Simulation summary

1. AuNi$_{2}$Sn in P$\bar{6}$m2: PW91 average DOS within approximately ±0.2 eV of the Fermi level 0.573 states/eV per atom, average Fermi velocity 4.321 10⁵ m/s